Ga$_7$InSe$_7$S [P3m1, no. 156], ε$_{biax}$ = +2% in the (0001) plane by rev-vdW-DF2 (remark: doubtful: the gap is so narrow that the bands may be inverted) -> directional harmonic mean hole mass ⟨1/m$_h$*⟩⁻¹ 0.116 mₑ
OsLiI$_6$ [R-3m, no. 166], under 1 GPa by AM05 (remark: doubtful) -> volume per atom 40 Å^3/atom
Ti2TaMoC3 [P-1], -0.5% biaxial strain in the (010) plane by HSE06 hybrid DFT -> density of states within about 0.4 eV of the Fermi energy 0.322 states/eV per atom, energy relative to the unstrained structure 0.932 meV atom⁻¹, ⟨σ$_∥$⟩ (tension positive) -2.518 GPa
BiInRb$_2$Br$_6$ [Fm-3m, no. 225] by WC -> lowest q = 0 optical phonon frequency ν$_{opt}$ (minus sign if imaginary) -31.98 cm^-1